Simulation summary

ZnHfS3 in #167 by r2SCAN+D3(BJ)-ATM → volume 20.7 Å³ per atom
CdZn2Ga in #123, in the AuZn2Ga lattice by DFT-PBEsol → calculated band gap 0.00 eV
Ag4LiI5 in R-3m by DFT-PBEsol → energy of formation -0.51 eV per atom
Zn2MoWS8 in #3 by r2SCAN+rVV10+SOC → energy of formation -0.54 eV per atom
Ti4O in #221, in the Zr4O lattice by DFT-r2SCAN (remark: without LO-TO splitting) → top optical phonon 273 cm⁻¹
Cd4Zn2SeS3Te2 in #5 by r2SCAN+D4 → volume 26.6 Å³ per atom
Ti3MoCN in #44 by DFT (LDA) → density of states within about 0.2 eV of the Fermi level 0.504 states/eV per atom
La3RuZn2 in P4/mmm, -1.6% biaxial strain in the (001) plane by LAK → density of states within about 0.2 eV of the Fermi level 0.902 states/eV per atom
LiCdCl3 in #221 by DFT-r2SCAN → density 2.719 g/cm³, mean distance to the nearest neighbour 2.797 Å, lattice constant a 5.166 Å, mean distance from the Li site to its 12 nearest neighbours 3.653 Å
LaNi in #11 by HSEsol → volume 22.0 Å³ per atom
La2CCl2 in #164 by SevenNet-l3i5+D3(BJ) (machine-learned potential) (remark: without LO-TO splitting) → top optical phonon 392 cm⁻¹
Ga6PAs4Sb in #25 by PET-OMAD-S (machine-learned potential) → energy of formation -0.28 eV per atom